First-principles data

formula, method, result
"Ga_Si at the a-Co0.50Si0.50/Si contact (sample 1, plane 1, site 2, neighbours: 3 Co, 4 Si)", "HSE06 (our DFT code, unrelaxed, k points: 2)", segregation energy relative to the bulk -0.63 eV; change in n-type Schottky barrier height 0.04 eV
"C-for-Si substitution in layer 2 of a-Ti0.50(Si,Ge)0.50/Si0.5Ge0.5 interface sample 17 (site 1, NN: 2 Ge + 2 Si)", "r2SCAN (VASP, relaxed, k points: 4)", segregation energy relative to the bulk -0.29 eV; change in n-type Schottky barrier height 0.104 eV; dopant-induced volume change -20.4 Å^3
"Sn_Ge in the amorphous layer of the a-Ti0.33(Si,Ge)0.67/Si0.5Ge0.5 contact (sample 2, site 1, neighbors: 1 Ti + 4 Ge)", "r2SCAN (VASP, unrelaxed, k points: 4, spin orbit: False)", segregation energy relative to the bulk -0.37 eV; change in n-type Schottky barrier height -0.02 eV
"C for Si in plane 1 (site 3, with 2 Ti and 3 Si as neighbours) at a contact of amorphous Ti0.50Si0.50 on Si, sample 4", "r2SCAN (VASP, relaxed)", segregation energy relative to the bulk -0.6 eV; change in n-type Schottky barrier height -0.031 eV; dopant-induced volume change -19.4 Å^3
"As substituting for Ge in an amorphous Ti0.62(Si,Ge)0.38 contact film on Si0.5Ge0.5 (sample 1, site 7, 8 Ti and 1 Si neighbors)", "r2SCAN (VASP, unrelaxed, k points: 2)", segregation energy relative to the bulk -1.35 eV; change in n-type Schottky barrier height 0.000 eV
"P_i in the a-Ti0.50(Si,Ge)0.50 layer of a contact to Si0.5Ge0.5 (site 1, coordination 1 Ti + 2 Ge + 4 Si, sample 14)", "r2SCAN (VASP, unrelaxed, k points: 2)", segregation energy relative to the bulk 2.48 eV; change in n-type Schottky barrier height 0.057 eV
"P-on-Si substitution with 7 Ti and 2 Si neighbours in the film of the a-Ti0.50Si0.50-on-Si contact (site 7, sample 17)", HSE06 with spin–orbit coupling, segregation energy relative to the bulk -0.95 eV; change in n-type Schottky barrier height 0.120 eV
"B-on-Si substitution with 1 Y and 3 Si neighbours in the film of the a-Y0.33Si0.67-on-Si contact (site 1, sample 4)", HSE06 with spin–orbit coupling, segregation energy relative to the bulk -0.72 eV; change in n-type Schottky barrier height 0.061 eV